Calculated properties

r2SCAN+U predicts that Br1 Ce2 La1 O4 [P2/m] has an effective mass of electrons along the crystallographic b axis of 0.40 m_e, a m$_e$* (2° from [100]) of 0.41 m_e and a m$_e$* (2° from c*) of 1.9 m_e.
r2SCAN+rVV10 gives Ag1 Al1 Se4 Si1 [I$\bar{4}$] a m$_e$* (∥ ab) of 0.22 m_e and an electron effective mass along c of 0.61 m_e.